First-principles data

1. LaScNi₂Sn₂ (space group #12), neutral carbon at an interstitial site (Cᵢ), calculated in a cell of 24 atoms: rev-vdW-DF2 DOS within ~0.4 eV of EF 0.616 states/eV per atom